* α-AlF3(01-12) at its fivefold site, ligand transfer F* + Zn(C2H5)2 → C2H5* + ZnF(C2H5), which hands C2H5 to a top Al atom (originally bonded to 5 F), 1.92 nm² cell: HSE06-D3(BJ)//r2SCAN+rVV10 (remark: not checked against measurements; the product has a lower form) reaction energy ΔE = E(separated products) − E(separated reactants) 1.71 eV, energy change on desorption of the gaseous product 2.31 eV